DFT results

Calculations on Au in Fm-3m (in tension along [110], other stresses relaxed) with DFT (r2SCAN) yield an interatomic distance for the most elongated Au–Au neighbor pair under 5% tensile strain of 3.063 Å and an interatomic distance for the most elongated Au–Au neighbor pair under 7.5% tensile strain of 3.136 Å.